Computed values

Sr₄N₂FBr in #166 / PET-MAD-S 1.6 (machine-learned potential) / atomic volume: 21.8 Å^3/atom
Ti8SiC3 in R-3m / DFT-LDA / DOS within ~0.4 eV of EF: 0.731 states/eV per atom
BaSrGa2F10 in C2 / HSE06 hybrid DFT / calculated direct band gap: 8.236 eV
FeCo₄Pd₂Pt₃ in #25, at 15 GPa / PBEsol+DMFT / largest paramagnetic-state d-shell local moment at long times: 2.506 μB / largest instantaneous d-shell moment m_inst: 2.761 μB
PbCd3SeTe3 in Pmm2 / HSE06 hybrid DFT / formation energy: -0.52 eV per atom
SnVS₂Se₂ in #164 / rVV10 (remark: without LO-TO splitting) / ω_max(Γ): 342 cm⁻¹
V₄W₃ in #139 / PET-OMat-S (machine-learned potential) / formation energy: -0.05 eV per atom
Li₂InBS₄ in #82 / PET-OMAD-S (machine-learned potential) / formation energy: -0.87 eV per atom
rutile molybdenum dioxide, under biaxial strain of -0.75% in the (110) plane / PBEsol+DMFT / calculated bandgap energy: 0.00 eV
H8N2ClF in F-43m, at 2.5 GPa / WC / reciprocal of the direction-averaged inverse hole effective mass: 1.519 m_0
Cs4Au2PBi in Amm2 / PET-OMat-S+D3(BJ) (machine-learned potential) / formation energy: -0.42 eV per atom
Mo₃Co₃Cu in #160, at 8 GPa / PBEsol+DMFT / calculated bandgap energy: 0.00 eV
ZrPd2Al in P63/mmc / r2SCAN meta-GGA / atomic volume: 17.1 Å^3/atom
TiNiAl6 in C2 / r2SCAN meta-GGA / calculated bandgap energy: 0.00 eV
Fe₂Rh₄InGa in #123 / PBEsol+SOC / DOS within ~0.2 eV of EF: 0.609 states/eV per atom / largest atomic spin magnetic moment: 3.142 μB / maximum absolute site-resolved orbital moment m_orb: 0.073 μB
MgZn₅S₃Te₃ in #156, +0.75% axial strain in the [112̄0] direction / DFT (PBEsol) / electron effective mass m*: 0.13 m_0